DFT results

Calculations on Cr3Rh5 (space group Amm2) with r²SCAN yield an E_form of -0.15 eV per atom.